First-principles data

- (112̄0) PbSnSeTe surface (R3m, rhombohedral), t_film = 8.8 Å: LDA ionisation energy 4.86 eV
- (010) Cd₂ZnSeTe₂ surface (Imm2, orthorhombic), t_film = 6.6 Å: PBEsol ionisation energy 5.17 eV
- (110) GaB₂As₃ surface (Cmc2₁, orthorhombic), t_film = 16.1 Å: PBE+D4 ionisation energy 4.57 eV
- titania (TiO₂) (Pnma, orthorhombic), (010)-oriented surface, t_film = 3.8 Å: PBE+U ionisation energy 7.58 eV; vs expt.: TiO2 (phase not stated): ionisation energy 7.3 eV
- (101̄0) WZ indium(III) phosphide surface, t_film = 14.2 Å: r²SCAN ionisation energy 5.35 eV; vs expt.: InP (F-43m): ionisation energy 5.7 eV (photoemission threshold)
- matlockite-type bismuthyl iodide, two-dimensional crystal, 2-layer: PBE+D3(BJ) ionisation energy 6.27 eV
- (010) SrSnS₃ surface (Pnma, orthorhombic), t_film = 3.9 Å: PBE0@PBE ionisation energy 7.65 eV
- lead dibromide (PbBr₂) (Pnma, orthorhombic), two-dimensional crystal, 3-layer: r²SCAN+rVV10 ionisation energy 7.13 eV
- Al₂TeSe (R3m, rhombohedral), two-dimensional crystal, 2-layer: HSE06 ionisation energy 5.80 eV
- Bi₃SbS₂TeSe₃ (Cm, monoclinic), two-dimensional crystal, layer number N = 1: r²SCAN+D3(BJ) (remark: doubtful) ionisation energy 6.16 eV
- (112̄0) InAl₂As₃ surface (P3m1, trigonal), t_film = 4.2 Å: PBE ionisation energy 5.46 eV
- MoSeTe (P6₃mc, hexagonal), two-dimensional crystal, 2-layer: LDA (remark: doubtful) ionisation energy 5.65 eV
- (010) SnGe₂STe₂ surface (Cm, monoclinic), t_film = 4.2 Å: HSE06@PBE ionisation energy 5.19 eV
- Ga2AlAs3 (I-4m2), (100) surface, 6.1 Å film: LAK ionisation energy 5.42 eV
- cubic SrF2 (Fm-3m), (110) surface, 16.3 Å film: PBEsol ionisation energy 6.52 eV; vs expt.: SrF2 (Fm-3m): ionisation energy 10.96 eV (printed as work function, Fermi energy plus half the gap)
- germanium(IV) sulfide (GeS₂), two-dimensional crystal: LAK ionisation energy 6.16 eV
- In2GaAs3 (P3m1), (11-20) surface, 6.3 Å film: PBE+D3 ionisation energy 4.88 eV
- (010) Ge₃STe₂ surface (Cm, monoclinic), t_film = 6.1 Å: HSE06@PBE ionisation energy 4.88 eV
- (010) beta-NaFeO2-type LISe surface, t_film = 17.1 Å: r²SCAN+rVV10 ionisation energy 6.30 eV
- 1T-hafnium diselenide, two-dimensional crystal, 3-layer: PBE ionisation energy 5.47 eV
- corundum-type In2O3 (R-3c), (0001) surface, 9.8 Å film: PBEsol ionisation energy 6.49 eV; vs expt.: In2O3 (Ia-3): ionisation energy 8.15 eV
- (110) MgZnO₂ surface (P4/mmm, tetragonal), t_film = 8.5 Å: HSE06 ionisation energy 5.47 eV
- palladium selenite (PdSeO₃), neutral oxygen vacancy defect (VO) (3-fold site) in a sheet, periodic cell with 20 atoms: PBE (remark: doubtful) ionisation energy 5.66 eV
- (110) Pb₅S₂Se₃ surface (C2/m, monoclinic), t_film = 4.1 Å: PBE ionisation energy 4.56 eV